Calculated properties

(Hf, C)-codoped zb-Al0.75Sc0.25N (Hf on 4.17% of cation sites, C on 4.17% of anion sites), zero stress, one Al34Sc12Hf2C2N46 special quasirandom structure (SQS)
functional: r2SCAN+rVV10
mean net Bader charge of Al: 2.48 e
mean net Bader charge of Sc: 1.87 e
mean net Bader charge of Hf: 2.16 e
mean net Bader charge of N: -2.30 e
mean net Bader charge of C: -2.67 e

zinc blende AlN with Sr on 25% of the cation sites and Sn on 25% of the cation sites, stress-free, one quasi-random Al24Sr12Sn12N48 cell
functional: r2SCAN+rVV10
mean net Bader charge of Al: 2.47 e
mean net Bader charge of Sn: 1.92 e
mean net Bader charge of Sr: 1.43 e
mean net Bader charge of N: -2.07 e